When ZrCl4 adsorbed on bare Ta(110) (coverage 0.81 per nm², intact) is calculated with r²SCAN+rVV10 (remark: partly dissociated, with a bond stretched by over 18%), the min. d(Zr–Ta), adsorbate Zr to surface Ta is 2.40 Å, the min. d(Cl–Ta), adsorbate Cl to surface Ta is 2.55 Å and the largest-magnitude change in Zr-Cl bond length on adsorption (signed) is 0.540 Å.